Computed values

crystal	symmetry	case	method	result
CoGaGe	#62	-	r2SCAN	magnetic moment 0.0 μB per atom
C12N2Br2F8(100) surface	#14	-	r²SCAN+D4	surface formation energy 0.1 J/m^2
CrMnSi2	P21	-	r2SCAN	largest local moment 1.81 μ_B; saturation magnetisation μ_0M_s 0.73 T; spin polarization ratio at the Fermi energy (absolute value) 77 %; ferromagnetic stabilization energy relative to the lowest competing magnetic order 37 meV per magnetic atom
BaCd2Cl6	#162	-	r²SCAN+rVV10	modulus of elasticity in shear 9 GPa; Young's modulus 26 GPa
Y3Ni6Zn5	#71	u: 0.1, j: 0.0, double counting: fixed, bands: r2scan, kelvin: 600	r²SCAN+DMFT at 600 K with U = 0.1 eV, J = 0 eV and a fixed double counting	relative DMFT spectral weight of the magnetic ions at the poorer gap edge (taken as 0 for no gap or a gap set by a wide band) 0.00 %
RbMgI3(30-31) surface	#194	-	r²SCAN+rVV10	surface formation energy 0.2 J/m^2
Y2CuGe4	#2	-	r2SCAN	heat of formation -0.6 eV atom⁻¹
La3Mo14O30	P1	-	r²SCAN+U	largest local moment 1.66 μ_B; saturation magnetisation μ_0M_s 0.00 T; ferromagnetic stabilization energy relative to the lowest competing magnetic order -72 meV per magnetic atom
InNbO3	#160	-	HSE06	calculated electronic band gap 1.3 eV
Cu2CdSiTeS3	#31	-	r2SCAN	volume per atom 21 Å^3/atom
ordered CuTe0.5S0.5	#115	-	r2SCAN	heat of formation -0.2 eV atom⁻¹
AgIr(SO4)2	#12	-	r²SCAN+rVV10	calculated electronic band gap 2.2 eV
ScS	P63/mmc	-	r2SCAN	modulus of elasticity in shear 68 GPa; Young's modulus 167 GPa
Ti5Sn	#65	double counting: fixed, bands: r2scan, kelvin: 600	r²SCAN+DMFT at 600 K with a fixed double counting, paramagnetic	gap in the paramagnetic DMFT spectral function 0.0 eV; DMFT mass renormalization 1.32; coefficient of the T-linear electronic heat capacity per formula unit in DMFT 16.5 mJ/(mol K²); largest long-lived local moment of the paramagnet along a single axis from dynamical mean-field theory 0.50 μ_B; largest equal-time local moment ⟨m_z²⟩^(1/2) from dynamical mean-field theory (DMFT) 1.68 μ_B
Cs2SnI6	Fm-3m	-	r²SCAN+rVV10	modulus of elasticity in shear 7 GPa; Young's modulus 19 GPa
Dy6Mn23	#225	-	r2SCAN	density ρ 7.23 g/cc; decomposition energy (negative if stable) -36 meV per atom; electronic density of states at the Fermi level N(EF) 0.43 per eV per atom